LuTiO3Cl (space group C2/m) by r2SCAN -> energy above hull 0.0 meV/atom, cohesive energy 6.51 eV/atom, density 5.88 g/cm³
Na3PaSn2S6 (space group C2/m) by r2SCAN -> hole mass (along a) 0.53 m_e, hole mass (along b) 0.58 m_e, hole mass (normal to the ab plane) 16 m_e
RbKPtSe2 (space group Imm2) by r2SCAN with spin–orbit coupling -> valence spin splitting 0.00 meV, valence spin splitting coefficient α 0.09 eV Å, conduction spin splitting 7 meV
O3P4S6 (space group P21/m) by HSE06 -> theoretical least direct gap 4.13 eV, theoretical band gap with spin-orbit coupling 4.13 eV
Br6LiRbU (space group P-31c) by r2SCAN+U -> nearest neighbours (Li–Br) 2.78 Å, nearest neighbours (U–Br) 2.80 Å, nearest neighbours (Rb–Br) 3.45 Å
CuF6FeTl (space group C2) by r2SCAN+U -> electron density of states mass 14 m_e, effective density of conduction states at 300 K 1.3e+21 per cm³, distance to the next conduction band of its spin 3.24 eV, distance to the conduction bottom of the other spin 0.73 eV, hole mass 47 m_e, hole density of states mass 17 m_e
AgCl6KTh (space group P-31c) by HSE06 -> theoretical least direct gap 5.32 eV, theoretical band gap with spin-orbit coupling 5.27 eV, theoretical least direct gap with spin-orbit coupling 5.29 eV
NiO4STl (space group P21/m) by r2SCAN+U -> distance to the next valence band of its spin 0.01 eV
Mg4Pd5Ti (space group P4/mmm) by r2SCAN -> nearest neighbours (Mg–Pd) 2.73 Å, nearest neighbours (Ti–Pd) 2.73 Å
AlGaO2Ti4 (space group P-6m2) by r2SCAN -> mean Bader basin volume (Ti) 10.9 Å³, mean Bader basin volume (Ga) 19.1 Å³, mean Bader basin volume (Al) 18.9 Å³, mean Bader basin volume (O) 10.1 Å³
Al2ScZn (space group Ama2) by r2SCAN -> elastic constant (C44) 45.8 GPa, elastic constant (C55) 67.7 GPa, elastic constant (C66) 64.1 GPa
Ba2MgAl2As4 (space group C2/m) by r2SCAN+rVV10 -> shear modulus 29.4 GPa, Young's modulus 74.0 GPa, Poisson ratio 0.26, density 4.74 g/cm³, hydrostatic bulk modulus 49.6 GPa, universal anisotropy index 0.67
Hf6Ir5Ru (space group P2/m) by r2SCAN -> mean Bader charge (Hf) 1.72 e, mean Bader charge (Ru) -1.23 e, mean Bader charge (Ir) -1.82 e
CuInTiS4 (space group Imma) by HSE06 -> theoretical least direct gap 0.58 eV, theoretical band gap with spin-orbit coupling 0.58 eV, theoretical least direct gap with spin-orbit coupling 0.58 eV
CuGaZr4 (space group P4/mcc) by r2SCAN -> mean Bader charge (Zr) 0.72 e, mean Bader charge (Cu) -1.39 e, mean Bader charge (Ga) -1.49 e
ZnIn5 (space group C2/m) by r2SCAN -> unscreened plasma energy of free electrons 9.85 eV, least unscreened plasma energy over polarisations 9.08 eV, lowest plasmon 11.14 eV, plasmonic quality −ε1/ε2 at 633 nm 2.6, sunlight absorbed by an opaque piece 9 %, daylight through a 10 nm film 14 %